{"compound": "P₂RbTlZn₂", "space_group": "P3̄m1, No. 164", "method": "PET-OMat-S (machine-learned potential)", "remark": "without LO-TO splitting", "ω_max(Γ) [cm⁻¹]": 307}
{"compound": "Cd₄OS₃", "space_group": "Pmn2₁, No. 31", "method": "PBEsol+D3", "remark": "doubtful: it includes the strain energy of another functional's geometry", "enthalpy of formation [eV per atom]": -0.8}